Computed values

crystal & space group & case & theory & remark & result \\
\hline
ordered In$_{0.6}$Al$_{0.4}$As & Imm2, No. 44 & - & r2SCAN & - & orientationally averaged effective hole mass (harmonic average) 0.150 m_0 \\
Br$_{6}$SnZn$_{2}$ & - & ultrathin sheet & PBE & - & enthalpy of formation -0.88 eV atom⁻¹ \\
CaAl2TiO6 & R32 & - & r2SCAN & doubtful & electron band mass 2.06 m_0 \\
cubic rubidium hexaiodostannate & - & - & r2SCAN0 & - & calculated band gap 1.68 eV \\
MnCuAl2 & P4/mmm & - & r2SCAN & - & net spin moment 0.69 μ_B/atom \\
NbSi$_{2}$Ti & Immm, No. 71 & - & PBEsol & - & mean density of states in a window of roughly ±0.2 eV centred on E$_{F}$ 0.485 states/eV per atom; mean carrier speed at the Fermi energy 5.442 10⁵ m/s \\
BaNb$_{2}$O$_{6}$Pb & P4mm, No. 99 & +2% (001) biaxial strain, out-of-plane dimension fixed & PBEsol & - & mean density of states in a window of roughly ±0.2 eV centred on E$_{F}$ 0.302 states/eV per atom; average in-plane normal stress (+ tensile, − compressive) 7.431 GPa \\
normal spinel Mg2SnO4 & Fd-3m & - & PBEsol+D3(BJ) & - & volume 11.1 Å3/atom \\
GeHfO$_{8}$Ta$_{2}$ & Pmm2, No. 25 & - & r2SCAN+rVV10 & - & electron band mass 0.83 m_0 \\
DyFeSn & Pnma, No. 62 & - & PBE & - & volume 21.3 Å3/atom \\
Ca$_{2}$NbO$_{6}$Sn & I4/m, No. 87 & at p = 5 GPa & PBEsol & - & calculated band gap 0.00 eV \\
Ge2Ga2O5 & P-3m1 & - & LDA & - & minimum optical phonon frequency ω$_{min}$ at the Γ point (imaginary modes negative) -164.2 1/cm \\